Relaxed structures from a DFT study of Se on S's site next to interstitial H in MoS2 (P63/mmc); 2H polytype, at the measured lattice

They can include metastable forms, forms that only their symmetry keeps from distorting, and reference structures, such as a clean host or a free molecule. Many lattices were held, and may come from another functional. Learned potentials proposed many of the starting structures, and made any amorphous part.

A supercell with the defect (1 H, 24 Mo, 47 S and 1 Se atoms, net moment 1 μB), relaxed in r2SCAN:
73
Lattice="0 10.9777 0 9.507 -5.4889 0 -3.169 0 -12.324" pbc="T T T"
S 3.171 -1.835 -10.811
S 6.34 -1.823 -10.819
S -1.581 0.912 -10.826
S 1.59 0.907 -10.812
S 4.748 0.913 -10.808
S 6.358 3.649 -10.842
S 0.002 3.659 -10.81
S 3.166 3.651 -10.783
S -1.586 6.4 -10.809
S 1.585 6.393 -10.766
S 4.76 6.422 -10.838
S 0.008 9.137 -10.818
Mo 6.343 -3.657 -9.273
Mo 1.582 -0.927 -9.26
Mo 4.754 -0.917 -9.26
Mo -0.004 1.82 -9.266
Mo 6.331 1.828 -9.26
Mo -1.591 4.57 -9.258
Mo 4.791 4.592 -9.32
Mo -1.579 10.058 -9.274
Mo 3.16 1.81 -9.239
Mo 1.57 4.545 -9.229
Mo -0.018 7.323 -9.248
Mo 3.187 7.32 -9.249
S 3.177 -1.826 -7.703
S 6.335 -1.838 -7.708
S -1.588 0.907 -7.717
S 1.569 0.891 -7.706
S 4.763 0.905 -7.701
S -0.027 3.637 -7.701
S 6.334 3.666 -7.724
S -1.603 6.402 -7.702
S 4.775 6.389 -7.72
S -0.012 9.155 -7.704
S 3.083 3.589 -7.597
Se 1.585 6.409 -7.536
H 2.232 3.1 -6.601
S 6.339 -3.654 -4.626
S 1.585 -0.908 -4.624
S 4.755 -0.908 -4.624
S 7.923 -0.91 -4.624
S 0.002 1.836 -4.624
S 3.173 1.83 -4.612
S 6.34 1.835 -4.625
S 1.582 4.582 -4.609
S 4.753 4.579 -4.624
S 7.923 4.58 -4.626
S -0.002 7.328 -4.62
S 3.173 7.328 -4.62
Mo 7.923 -4.568 -3.071
Mo 3.171 -1.822 -3.069
Mo 6.339 -1.825 -3.071
Mo 1.585 0.92 -3.068
Mo 4.76 0.919 -3.066
Mo 7.924 0.921 -3.07
Mo -0.001 3.664 -3.067
Mo 3.173 3.665 -3.064
Mo 6.34 3.665 -3.072
Mo 1.586 6.415 -3.065
Mo 4.756 6.409 -3.071
Mo 0 9.156 -3.069
S 6.338 -3.654 -1.518
S 1.585 -0.909 -1.516
S 4.757 -0.911 -1.515
S 7.921 -0.909 -1.516
S -0.001 1.834 -1.515
S 3.171 1.833 -1.513
S 6.341 1.837 -1.516
S 1.584 4.581 -1.513
S 4.757 4.581 -1.515
S 7.921 4.581 -1.517
S -0.001 7.326 -1.515
S 3.173 7.326 -1.514

A supercell with the defect (1 H, 24 Mo, 47 S and 1 Se atoms, net moment 1 μB), relaxed in HSE06:
73
Lattice="0 10.9777 0 9.507 -5.4889 0 -3.169 0 -12.324" pbc="T T T"
S 3.173 -1.831 -10.795
S 6.343 -1.818 -10.805
S -1.578 0.914 -10.813
S 1.594 0.91 -10.796
S 4.751 0.916 -10.79
S 6.367 3.644 -10.832
S 0.005 3.662 -10.794
S 3.17 3.654 -10.763
S -1.582 6.402 -10.793
S 4.761 6.435 -10.829
S 0.012 9.138 -10.803
S 1.587 6.394 -10.748
Mo 6.346 -3.652 -9.277
Mo 1.585 -0.923 -9.26
Mo 4.757 -0.914 -9.261
Mo -0.002 1.822 -9.268
Mo 6.335 1.826 -9.26
Mo -1.588 4.573 -9.258
Mo 4.803 4.601 -9.333
Mo -1.575 10.06 -9.279
Mo 3.163 1.809 -9.237
Mo 1.569 4.549 -9.226
Mo -0.016 7.325 -9.247
Mo 3.187 7.326 -9.248
S 3.179 -1.821 -7.718
S 6.338 -1.837 -7.726
S -1.587 0.908 -7.738
S 1.569 0.892 -7.723
S 4.767 0.906 -7.717
S -0.028 3.637 -7.717
S 6.337 3.67 -7.746
S -1.6 6.403 -7.717
S 4.779 6.393 -7.741
S -0.01 9.159 -7.722
S 3.07 3.582 -7.601
Se 1.587 6.415 -7.554
H 2.227 3.091 -6.62
S 6.337 -3.656 -4.608
S 1.582 -0.91 -4.605
S 4.753 -0.911 -4.606
S 7.921 -0.912 -4.606
S -0.001 1.833 -4.605
S 3.17 1.828 -4.594
S 6.337 1.833 -4.607
S 1.58 4.579 -4.593
S 4.752 4.577 -4.606
S 7.921 4.578 -4.607
S -0.004 7.326 -4.603
S 3.17 7.325 -4.604
Mo 7.921 -4.571 -3.069
Mo 3.169 -1.824 -3.068
Mo 6.337 -1.827 -3.069
Mo 1.582 0.917 -3.065
Mo 4.757 0.916 -3.065
Mo 7.921 0.918 -3.068
Mo -0.004 3.661 -3.065
Mo 3.17 3.663 -3.063
Mo 6.337 3.662 -3.069
Mo 1.584 6.412 -3.066
Mo 4.753 6.407 -3.069
Mo -0.002 9.154 -3.067
S 6.336 -3.657 -1.532
S 1.583 -0.912 -1.53
S 4.754 -0.913 -1.53
S 7.919 -0.911 -1.53
S -0.003 1.832 -1.529
S 3.169 1.831 -1.528
S 6.339 1.834 -1.53
S 1.582 4.58 -1.529
S 4.755 4.578 -1.529
S 7.919 4.578 -1.531
S -0.003 7.323 -1.53
S 3.17 7.323 -1.53

A supercell with the defect (1 H, 24 Mo, 47 S and 1 Se atoms, net moment 1 μB), relaxed in PBEsol:
73
Lattice="0 10.9777 0 9.507 -5.4889 0 -3.169 0 -12.324" pbc="T T T"
S 3.17 -1.842 -10.807
S 6.34 -1.831 -10.815
S -1.582 0.906 -10.821
S 1.588 0.901 -10.811
S 4.749 0.908 -10.809
S 3.164 3.647 -10.785
S 0.001 3.654 -10.809
S 6.347 3.653 -10.829
S -1.587 6.396 -10.805
S 1.584 6.39 -10.763
S 4.76 6.405 -10.823
S 0.004 9.133 -10.813
Mo 6.344 -3.662 -9.269
Mo 1.582 -0.93 -9.259
Mo 4.754 -0.922 -9.261
Mo -0.004 1.816 -9.266
Mo 6.33 1.828 -9.261
Mo -1.59 4.564 -9.258
Mo 4.777 4.579 -9.296
Mo -1.58 10.055 -9.27
Mo 3.158 1.807 -9.245
Mo 1.569 4.54 -9.233
Mo -0.019 7.319 -9.247
Mo 3.189 7.314 -9.247
S 3.176 -1.83 -7.706
S 6.335 -1.841 -7.711
S -1.585 0.904 -7.718
S 1.572 0.894 -7.707
S 4.761 0.9 -7.707
S -0.019 3.63 -7.7
S 6.338 3.66 -7.72
S -1.605 6.397 -7.706
S 4.776 6.389 -7.715
S -0.01 9.151 -7.705
S 3.089 3.589 -7.633
Se 1.583 6.404 -7.532
H 2.269 3.108 -6.544
S 6.339 -3.649 -4.624
S 1.584 -0.904 -4.622
S 4.755 -0.904 -4.622
S 7.922 -0.905 -4.622
S 0.002 1.841 -4.624
S 3.167 1.839 -4.616
S 6.339 1.84 -4.624
S 1.584 4.581 -4.615
S 4.754 4.583 -4.623
S 7.922 4.585 -4.624
S -0.001 7.332 -4.62
S 3.172 7.331 -4.621
Mo 7.924 -4.564 -3.072
Mo 3.17 -1.817 -3.071
Mo 6.339 -1.821 -3.072
Mo 1.584 0.925 -3.071
Mo 4.758 0.925 -3.069
Mo 7.924 0.925 -3.072
Mo 0 3.668 -3.071
Mo 3.172 3.669 -3.067
Mo 6.339 3.668 -3.073
Mo 1.586 6.417 -3.069
Mo 4.755 6.413 -3.073
Mo 0 9.16 -3.071
S 6.338 -3.65 -1.522
S 1.584 -0.905 -1.521
S 4.755 -0.905 -1.521
S 7.922 -0.905 -1.521
S -0.001 1.839 -1.52
S 3.17 1.838 -1.518
S 6.341 1.84 -1.521
S 1.584 4.585 -1.52
S 4.757 4.585 -1.52
S 7.921 4.585 -1.521
S 0 7.33 -1.521
S 3.171 7.329 -1.521

A supercell with the defect (1 H, 24 Mo, 47 S and 1 Se atoms, net moment 1 μB), relaxed in RPBE:
73
Lattice="0 10.9777 0 9.507 -5.4889 0 -3.169 0 -12.324" pbc="T T T"
S 6.354 3.651 -10.85
S 3.171 -1.84 -10.823
S 6.34 -1.828 -10.83
S -1.581 0.908 -10.836
S 1.59 0.904 -10.824
S 4.748 0.91 -10.822
S 3.166 3.648 -10.801
S 0.002 3.655 -10.823
S -1.587 6.398 -10.822
S 1.585 6.39 -10.781
S 4.762 6.412 -10.846
S 0.006 9.135 -10.829
Mo 6.344 -3.661 -9.27
Mo 1.582 -0.93 -9.259
Mo 4.754 -0.921 -9.26
Mo -0.004 1.817 -9.264
Mo 6.33 1.829 -9.261
Mo -1.591 4.566 -9.258
Mo 4.784 4.584 -9.311
Mo -1.579 10.055 -9.271
Mo 3.16 1.809 -9.241
Mo 1.572 4.541 -9.232
Mo -0.018 7.319 -9.248
Mo 3.188 7.314 -9.25
S 3.177 -1.831 -7.69
S 6.335 -1.84 -7.694
S -1.586 0.904 -7.702
S 1.571 0.891 -7.691
S 4.762 0.902 -7.689
S -0.023 3.634 -7.686
S 6.334 3.663 -7.707
S -1.604 6.399 -7.69
S 4.775 6.386 -7.703
S -0.01 9.151 -7.69
S 3.085 3.588 -7.596
Se 1.584 6.405 -7.519
H 2.233 3.098 -6.576
S 6.339 -3.651 -4.641
S 1.585 -0.904 -4.638
S 4.755 -0.905 -4.637
S 7.923 -0.907 -4.638
S 0.002 1.84 -4.639
S 3.171 1.833 -4.627
S 6.34 1.838 -4.639
S 1.582 4.584 -4.624
S 4.754 4.582 -4.639
S 7.923 4.584 -4.64
S -0.001 7.331 -4.634
S 3.173 7.331 -4.635
Mo 7.924 -4.565 -3.073
Mo 3.171 -1.818 -3.071
Mo 6.34 -1.822 -3.072
Mo 1.585 0.924 -3.069
Mo 4.76 0.923 -3.067
Mo 7.924 0.924 -3.071
Mo -0.001 3.667 -3.068
Mo 3.173 3.668 -3.065
Mo 6.34 3.668 -3.073
Mo 1.586 6.418 -3.066
Mo 4.756 6.412 -3.072
Mo 0 9.16 -3.071
S 6.338 -3.652 -1.506
S 1.585 -0.906 -1.504
S 4.756 -0.908 -1.504
S 7.921 -0.906 -1.504
S -0.001 1.837 -1.504
S 3.171 1.836 -1.501
S 6.342 1.84 -1.504
S 1.585 4.584 -1.502
S 4.758 4.584 -1.503
S 7.921 4.584 -1.506
S 0 7.33 -1.504
S 3.173 7.329 -1.503
